DFT results

Task: estimate the Stillinger-Weber (force field) result for CdZnSeTe (P3m1) (remark: without LO-TO splitting).
Answer: top zone-centre optical mode 305 cm⁻¹

Q: What does PBEsol give for Cu3TaSe2Te2 (Cmm2) (remark: without LO-TO splitting)?
A: The top zone-centre optical mode is 274 cm⁻¹.

Task: estimate the PET-OMAD-S (machine-learned potential) result for wurtzite cadmium sulfide (P6_3mc, hexagonal) (+3% strain along [0001], no Poisson relaxation).
Answer: strain energy 6.335 meV atom⁻¹ and uniaxial normal stress (compression negative) 2.728 GPa

Q: What does PET-OMat-S (machine-learned potential) give for NbMo2C2N (Amm2, orthorhombic)?
A: The formation energy from the elements is -0.44 eV atom⁻¹.